{"compound": "monoclinic HfO₂(010) film with W(110) top and bottom electrodes and 5.6 × 10¹⁴ cm⁻² of extra oxygen", "system": "O atom (bonded to 3 W at 2.21 to 2.40 Å and 2 Hf at 2.29 to 2.36 Å; 1.5 Å into the monoclinic HfO2(010) from the electrode's outer plane) in a stack", "method": "r2SCAN ΔSCF", "remark": "atoms' shifts narrowly missed their lab check; one small model of the interface; the shift's zero is unsure by a few tenths of an eV", "O 1s core-electron binding energy shift (ΔCEBE), zeroed at the mean 3 to 5.5 Å from the metal in the monoclinic HfO₂(010) layer [eV]": 0.16}
{"compound": "alpha-Al2O3", "space_group": "R-3c", "system": "S on O's site, charge 0, atom: O with 4 Al at 1.80 to 2.04 Å, 3.8 Å from the defect", "method": "HSE06 ΔSCF on r2SCAN geometries", "remark": "such values missed their lab check", "O 1s core-level binding energy shift from the defect-free crystal [eV]": 0.34}
{"compound": "a-InGaZnO (In:Ga:Zn = 3:2:1)", "system": "O atom (neighbours Ga at 1.84 Å (which has 4 O), Ga at 2.10 Å (5 O), In at 2.26 Å (5 O), In at 2.43 Å (6 O); 3.83 Å from the defect) at an O vacancy holding one H (charge +1; as H on metal; the missing O was bonded to 2 In and 1 Zn; nearest metals In at 1.9 Å, Zn at 2.3 Å, In at 2.6 Å, Ga at 2.9 Å and Ga at 3.3 Å)", "method": "r2SCAN ΔSCF", "remark": "not checked against measurements; a learned potential made the glass; includes a lasting rearrangement of the glass; without the cell's charged background, about 0.2 eV higher per unit of positive charge", "O 1s chemical shift in binding energy, referenced to the average of all O sites in the defect-free film [eV]": 0.30}
{"compound": "SiO₂-on-silicon system with (001) substrate orientation", "system": "O atom (bonded to 3 Si at 1.76 to 1.85 Å; 1.8 Å from the defect's centre; 4.3 Å into the amorphous SiO2 from the interface) at a Si dangling bond (backed by three O) (charge +1; 3.4 Å into the amorphous SiO2 from the interface) in a stack", "method": "PBEsol ΔSCF on HSE06 geometries", "remark": "atoms' shifts narrowly missed their lab check; one small model of the interface; a final state kept from drawing electrons into an empty level", "O 1s binding energy shift relative to the average inside the defect-free amorphous SiO₂ [eV]": 2.57, "oxygen 1s chemical shift excluding final-state screening, referred to the average photoemission line inside the amorphous SiO₂ film without the defect [eV]": 3.06, "screening contribution to the O 1s binding-energy shift with respect to the average inside the a-SiO₂ without the defect [eV]": -0.49}
{"compound": "Hf1 O4 Zr1", "space_group": "Pc, #7", "system": "O–H complex (Oᵢ–Hᵢ), polar orthorhombic phase, Hf and Zr in alternate (001) planes, charge -3, atom: O with 3 Zr at 2.06 to 2.83 Å, 1 Hf at 2.08 Å and 5 O at 2.31 to 2.61 Å, part of the defect", "method": "PBEsol ΔSCF on r2SCAN geometries", "remark": "such values missed their lab check", "O 1s core-level binding energy shift relative to the average over O sites in the perfect crystal [eV]": -1.06}
{"compound": "bixbyite In2O3", "space_group": "Ia-3", "system": "Si on In's site, charge +1, on the In site with 6 O at 2.18 Å, atom: O with 1 Si at 1.86 Å and 3 In at 2.22 to 2.31 Å, 1.9 Å from the defect", "method": "HSE06 ΔSCF on r2SCAN geometries", "remark": "such values missed their lab check", "O 1s core-level binding energy shift from the defect-free crystal [eV]": 0.50}
{"compound": "amorphous Al2O3 between Mo(110) electrodes with 6.2 more O per nm²", "system": "O atom (bonded to 2 Al at 1.75 to 1.83 Å and 1 Mo at 2.17 Å; bonded to the added Mo; 3.7 Å into the amorphous Al2O3 from the electrode's outer plane) at Mo on Al's site (1.9 Å into the amorphous Al2O3 from the electrode's outer plane) in a stack", "method": "PBEsol ΔSCF on r2SCAN geometries", "remark": "atoms' shifts narrowly missed their lab check; one small model of the interface; the stack has a lower, rebuilt form; includes a wider rearrangement of the stack", "ΔBE (O 1s, same atom, with defect minus without) [eV]": -1.04, "O 1s ΔBE, initial-state part (with defect minus without, same atom) [eV]": -0.32, "final-state term of ΔE_B(O 1s) relative to the same atom in the defect-free model [eV]": -0.72}
{"compound": "Ru(0001)-(2×2) with 0.25 ML of O in hcp sites", "system": "O atom (in O2; bonded to O, and to 2 Ru of the surface) of reacted O3 (split into O (on Ru) and O2 (on Ru)), θ = 0.99 nm⁻²", "method": "r2SCAN ΔSCF on r2SCAN+rVV10 geometries", "remark": "not checked against measurements; other products may be lower", "core-level O 1s binding-energy shift (relative to O bonded to 2 O in gaseous O3, after adding the adsorbate-free surface's work function) [eV]": -10.91, "initial-state part of the O 1s shift (relative to O bonded to 2 O in gaseous O3, after adding the adsorbate-free surface's work function) [eV]": -5.29, "final-state (screening) part of the O 1s shift (relative to O bonded to 2 O in gaseous O3, after adding the adsorbate-free surface's work function) [eV]": -5.62}
{"compound": "amorphous Al2O3 on amorphous In3GaZn2O8", "system": "O atom (bonded to 1 H at 0.98 Å, 1 Zn at 1.99 Å and 1 In at 2.15 Å; bonded to the added H; 1.5 Å into the amorphous In3GaZn2O8 from the interface) at an O vacancy with added 2 H (charge +4; 2.0 Å into the amorphous In3GaZn2O8 from the interface) in a stack", "method": "r2SCAN ΔSCF on HSE06 geometries", "remark": "atoms' shifts narrowly missed their lab check; one small model of the interface; includes a wider rearrangement of the stack; the passivant doesn't stay bonded at the defect", "O 1s binding energy shift relative to the average inside the defect-free amorphous In₃GaZn₂O₈ [eV]": 2.14}
{"compound": "amorphous HfO2 between TiN(001) electrodes with 5.2 more O per nm²", "system": "O atom (bonded to 4 Hf at 2.19 to 2.32 Å; 3.4 Å from the defect's centre; 4.9 Å into the amorphous HfO2 from the electrode's outer plane) at N on O's site (2.1 Å into the amorphous HfO2 from the electrode's outer plane) in a stack", "method": "r2SCAN ΔSCF", "remark": "atoms' shifts narrowly missed their lab check; one small model of the interface; the stack has a lower, rebuilt form; the shift's zero is unsure by a few tenths of an eV", "O 1s BE shift (reference: mean peak position in defect-free amorphous HfO₂, 3–5.5 Å from the metal) [eV]": 0.04}
{"compound": "amorphous InGaZnO4 (cooled at 270 K/ps)", "system": "O atom (neighbours Zn at 1.92 Å (which has 4 O), Ga at 1.99 Å (5 O), In at 2.05 Å (4 O), Zn at 2.14 Å (5 O); 1.76 Å from the defect) at an O vacancy (charge +2; the missing O was bonded to 2 In and 2 Zn; nearest metals Zn at 1.6 Å, Zn at 1.9 Å, In at 2.5 Å, In at 2.6 Å and Ga at 3.0 Å)", "method": "r2SCAN ΔSCF", "remark": "not checked against measurements; a learned potential made the glass; includes a lasting rearrangement of the glass; without the cell's charged background, about 0.2 eV higher per unit of positive charge", "O 1s chemical shift in binding energy, referenced to the average of all O sites in the defect-free film [eV]": 0.32}
{"compound": "baddeleyite-type HfO₂", "system": "N–F complex (Nᵢ–F_O), charge 0, on the O site with 3 Hf at 2.04 to 2.14 Å, atom: O with 1 N at 1.51 Å and 3 Hf at 2.11 to 2.70 Å, part of the defect", "method": "PBEsol ΔSCF on r2SCAN geometries", "remark": "such values missed their lab check", "O 1s core-level binding energy shift relative to the average over O sites in the perfect crystal [eV]": 1.05}
{"compound": "monoclinic HfO₂(001) slab confined between the (001) faces of two Ti₃AlC electrodes", "system": "O atom (bonded to 3 Hf at 2.06 to 2.22 Å; 3.0 Å from the defect's centre; 3.2 Å into the monoclinic HfO2(001) from the electrode's outer plane) at interstitial O (2.1 Å into the monoclinic HfO2(001) from the electrode's outer plane) in a stack", "method": "r2SCAN ΔSCF", "remark": "atoms' shifts narrowly missed their lab check; one small model of the interface; includes a wider rearrangement of the stack; the stack's own moments are left out", "ΔBE (O 1s, same atom, with defect minus without) [eV]": -0.23}
{"compound": "TiN(001)/monoclinic ZrO₂(010)/TiN(001) capacitor with excess oxygen (5.5 atoms/nm²)", "system": "added O atom (bonded to 5 Ti at 2.05 to 2.24 Å; 2.4 Å into the electrode from the electrode's outer plane) at interstitial O (2.4 Å into the electrode from the electrode's outer plane) in a stack", "method": "r2SCAN ΔSCF", "remark": "atoms' shifts narrowly missed their lab check; one small model of the interface; includes a wider rearrangement of the stack; atoms move off their sites; the shift's zero is unsure by a few tenths of an eV; includes this model's interface dipole", "O 1s core-level binding-energy shift ΔE_B from the mean peak position 3 to 5.5 Å from the metal in monoclinic ZrO₂(010) with the defect absent [eV]": 0.20}
{"compound": "SiO₂ on strained Si₀.₇₅Ge₀.₂₅(001) lattice-matched in plane to Si", "system": "O atom (bonded to 1 H at 0.96 Å and 1 Si at 1.61 Å with an angle of 121°; 5.3 Å into the amorphous SiO2 from the interface) in a stack", "method": "PBEsol ΔSCF on HSE06 geometries", "remark": "atoms' shifts narrowly missed their lab check; one small model of the interface; the alloy is an ordered stand-in", "core-level shift (CLS) of O 1s from its mean binding energy at interior sites of the amorphous SiO₂ [eV]": -0.23, "O 1s XPS shift (initial-state part, referenced to the average peak position inside the amorphous SiO₂ film) [eV]": -0.58, "core-hole screening contribution to the O 1s shift with respect to the average line in the interior of the amorphous SiO₂ [eV]": 0.35}
{"compound": "a-InGaZnO (In:Ga:Zn = 1:1:4)", "system": "O atom (neighbours Zn at 1.94 Å (which has 4 O), In at 2.07 Å (5 O), In at 2.11 Å (5 O); 2.54 Å from the defect) at interstitial H (charge -1; as H on metal; nearest metals Ga at 1.6 Å, In at 2.2 Å, Zn at 2.5 Å, In at 3.4 Å and Ga at 3.5 Å)", "method": "HSE06 ΔSCF on r2SCAN geometries", "remark": "not checked against measurements; a learned potential made the glass; usually not the lowest form at this charge; includes a lasting rearrangement of the glass; without the cell's charged background, about 0.2 eV higher per unit of positive charge", "O 1s chemical shift in binding energy, referenced to the average of all O sites in the defect-free film [eV]": -0.58}
{"compound": "amorphous SiO₂ surface with Si-CH₃ species at an areal density of 4.1 nm⁻²", "system": "O atom (in O2; bonded to O, and to C of the surface) of reacted O2 (turned into CH3O2 (with CH3 from the slab, on Si)), θ = 0.69 nm⁻²", "method": "PBEsol ΔSCF on r2SCAN+rVV10 geometries", "remark": "not checked against measurements; one small patch, and a learned potential made the glass; other products may be lower; less sure, as electrons probably drifted into a level that the hole pulls down", "ΔBE(O 1s) vs. gas-phase H₂O (reference O bonded to 2 H) [eV]": -0.63}
{"compound": "bare CoSi₂(111) slab whose topmost trilayer is Si–Co–Si", "system": "O atom (bonded to H and C; donating an H bond to O) of intact adsorbed acetylacetone (enol), θ = 0.91 nm⁻²", "method": "PBEsol ΔSCF on r2SCAN+rVV10 geometries", "remark": "not checked against measurements", "core-level O 1s binding-energy shift (relative to O bonded to H and C in gaseous Hacac, after adding the adsorbate-free surface's work function) [eV]": -0.61}
{"compound": "orthorhombic Hf0.5Zr0.5O2(100) on amorphous SiO2", "system": "O atom (bonded to 1 Si at 1.69 Å, 1 Zr at 2.20 Å and 1 Hf at 2.48 Å; 2.0 Å from the defect's centre; 0.1 Å into the amorphous SiO2 from the interface) at an O vacancy (charge +2; 1.8 Å into the orthorhombic Hf0.5Zr0.5O2 from the interface) in a stack", "method": "r2SCAN ΔSCF on HSE06 geometries", "remark": "atoms' shifts narrowly missed their lab check; one small model of the interface; the alloy is an ordered stand-in; includes this model's interface dipole", "core-level O 1s binding-energy shift (relative to the mean line inside the orthorhombic Hf0.5Zr0.5O2 without the defect) [eV]": 0.99}
{"compound": "a-InGaZnO (In:Ga:Zn = 4:2:3)", "system": "O atom (neighbours Ga at 1.93 Å (which has 4 O), Zn at 1.94 Å (3 O), Zn at 2.00 Å (4 O), Zn at 2.16 Å (4 O); 2.61 Å from the defect) at an O vacancy (charge +2; the missing O was bonded to 2 In and 2 Zn; nearest metals Zn at 2.3 Å, In at 2.5 Å, Zn at 2.6 Å, In at 3.1 Å and In at 3.3 Å)", "method": "HSE06 ΔSCF on r2SCAN geometries", "remark": "not checked against measurements; a learned potential made the glass; without the cell's charged background, about 0.2 eV higher per unit of positive charge", "O 1s chemical shift in binding energy, referenced to the average of all O sites in the defect-free film [eV]": 0.62}
{"compound": "β-Ga2O3", "space_group": "C2/m", "system": "Al on Ga's site, charge 0, on the Ga site with 6 O at 1.94 to 2.07 Å, atom: O with 2 Ga at 1.84 to 1.95 Å and 1 Al at 1.88 Å, 1.9 Å from the defect", "method": "r2SCAN ΔSCF", "remark": "such values missed their lab check", "ΔE_B(O 1s) relative to the same site in the perfect lattice [eV]": 0.00, "O 1s core-level binding energy shift relative to the average over O sites in the perfect crystal [eV]": -0.23, "initial-state O 1s binding-energy shift with respect to the corresponding site in the pristine crystal [eV]": -0.17, "screening contribution to the O 1s binding-energy shift with respect to the corresponding site in the pristine crystal [eV]": 0.17}
{"compound": "single-layer MoS₂ with an amorphous HfO₂ overlayer", "system": "O atom (bonded to 1 H at 0.98 Å and 2 Hf at 2.11 to 2.12 Å; bonded to the added H; 6.4 Å into the amorphous HfO2 from the interface) at interstitial H (charge +1; 5.9 Å into the amorphous HfO2 from the interface) in a stack", "method": "r2SCAN ΔSCF on HSE06+D3(BJ) geometries", "remark": "atoms' shifts narrowly missed their lab check; one small model of the interface", "ΔBE (O 1s, same atom, with defect minus without) [eV]": 2.16}
{"compound": "hydrogen-passivated Si₀.₅Ge₀.₅(100)-2×1 surface (one H on each dimer atom)", "system": "O atom (in C5H13AlO; bonded to C and Al, and to Si of the surface) of reacted AlMe2(OiPr) (inserted into a surface Ge-Si bond), θ = 0.82 nm⁻²", "method": "HSE06 ΔSCF on r2SCAN+rVV10 geometries", "remark": "not checked against measurements; one random arrangement of the alloy; other products may be lower", "O 1s XPS chemical shift vs. the O atom bonded to C and Al in gas-phase dimethylaluminium isopropoxide (DMAI) [eV]": 0.89}
{"compound": "single-layer MoS₂ with an amorphous Al₂O₃ overlayer", "system": "O atom (bonded to 1 H at 0.97 Å and 2 Al at 1.76 to 1.96 Å; 2.1 Å into the amorphous Al2O3 from the interface) in a stack", "method": "r2SCAN ΔSCF on HSE06+D3(BJ) geometries", "remark": "atoms' shifts narrowly missed their lab check; one small model of the interface", "core-level shift (CLS) of O 1s from its mean binding energy at interior sites of the amorphous Al₂O₃ [eV]": 1.00}
{"compound": "In-Ga-O in the amorphous phase (In:Ga at. ratio 1:1)", "system": "O atom (of a hydroxyl; neighbours Ga at 1.88 Å (which has 4 O), Ga at 2.12 Å (5 O), In at 2.39 Å (6 O); H at 0.999 Å; 1.0 Å from the defect) at interstitial H (charge +1; as a hydroxyl; nearest metals Ga at 2.3 Å, Ga at 2.3 Å, Ga at 2.5 Å, Ga at 2.9 Å and In at 3.2 Å)", "method": "r2SCAN ΔSCF", "remark": "a learned potential made the glass; without the cell's charged background, about 0.2 eV higher per unit of positive charge", "O 1s chemical shift in binding energy, referenced to the average of all O sites in the defect-free film [eV]": 1.42}
{"compound": "Mo(110) with one threefold-site O atom per two top-layer Mo atoms (2×1 periodicity)", "system": "O atom (bonded to H and C, and to 2 Mo of the surface) of intact adsorbed BuOH, θ = 0.89 nm⁻²", "method": "RPBE ΔSCF on r2SCAN+rVV10 geometries", "remark": "not checked against measurements", "core-level O 1s binding-energy shift (relative to O bonded to H and C in gaseous BuOH, after adding the adsorbate-free surface's work function) [eV]": -0.11}
{"compound": "a-InGaZnO (In:Ga:Zn = 2:1:1)", "system": "O atom (neighbours Zn at 1.99 Å (which has 4 O), In at 2.08 Å (5 O), In at 2.08 Å (5 O); 2.75 Å from the defect) at an O vacancy (charge 0; the missing O was bonded to 1 In and 2 Ga; nearest metals Ga at 1.6 Å, Ga at 1.6 Å, In at 2.1 Å, Zn at 3.2 Å and In at 3.2 Å)", "method": "HSE06 ΔSCF on r2SCAN geometries", "remark": "not checked against measurements; a learned potential made the glass", "O 1s chemical shift in binding energy, referenced to the average of all O sites in the defect-free film [eV]": -0.12}
{"compound": "hydroxylated wurtzite ZnO(0001) with a bridging OH density of 5.6 × 10¹⁴ cm⁻²", "system": "O atom (in C2H5O; bonded to C, and to Zn of the surface; accepting 2 H bonds from O) of reacted EtOH (split into C2H5O (on Zn) and H (on O)), θ = 0.92 nm⁻²", "method": "r2SCAN ΔSCF on r2SCAN+rVV10 geometries", "remark": "not checked against measurements; the slab has an unscreened polarization field; other products may be lower", "core-level O 1s binding-energy shift (relative to O bonded to H and C in gaseous EtOH) [eV]": -4.79, "initial-state part of the O 1s shift (relative to O bonded to H and C in gaseous EtOH) [eV]": -2.20, "final-state (screening) part of the O 1s shift (relative to O bonded to H and C in gaseous EtOH) [eV]": -2.59}
{"compound": "Ga-Zn-O in the amorphous phase (Ga:Zn at. ratio 5:1)", "system": "O atom (neighbours Ga at 1.81 Å (which has 4 O), Ga at 1.84 Å (4 O), Zn at 2.12 Å (5 O); 2.68 Å from the defect) at an O vacancy holding one H (charge +1; as H on metal; the missing O was bonded to 3 Ga; nearest metals Ga at 2.0 Å, Ga at 2.4 Å, Ga at 2.5 Å, Ga at 3.1 Å and Zn at 3.5 Å)", "method": "r2SCAN ΔSCF", "remark": "not checked against measurements; a learned potential made the glass; without the cell's charged background, about 0.2 eV higher per unit of positive charge", "O 1s chemical shift in binding energy, referenced to the average of all O sites in the defect-free film [eV]": -0.18}
{"compound": "anatase TiO₂", "system": "H–vacancy complex (Hᵢ–V_Ti), charge -3, atom: O with 1 H at 0.99 Å and 2 Ti at 1.97 Å, 1.0 Å from the defect", "method": "PBEsol ΔSCF on r2SCAN geometries", "remark": "such values missed their lab check", "O 1s core-level binding energy shift from the defect-free crystal [eV]": 0.64}
{"compound": "zinc-blende GaAs", "system": "interstitial O atom (Oᵢ), charge -2, atom: O with 4 Ga at 2.06 Å, part of the defect", "method": "PBEsol ΔSCF on r2SCAN geometries", "remark": "such values missed their lab check; one k-point can split like atoms by about 0.3 eV; less sure, as charge may have moved towards the hole", "O 1s XPS chemical shift vs. O on the As site (q = +1) [eV]": -2.12}
{"compound": "Si(100)-(2×1) with one OH and one H coadsorbed on each dimer in a non-alternating arrangement along the row", "system": "O atom (in a molecule with no bond to the surface; bonded to C; accepting an H bond from O) of intact adsorbed HCOOH, θ = 0.85 nm⁻²", "method": "PBEsol ΔSCF on r2SCAN+rVV10 geometries", "remark": "not checked against measurements; at best metastable, as a reacted form is lower; less sure, as electrons probably drifted into a level that the hole pulls down", "O 1s binding energy minus that of O bonded to C in gaseous HCOOH [eV]": -2.01}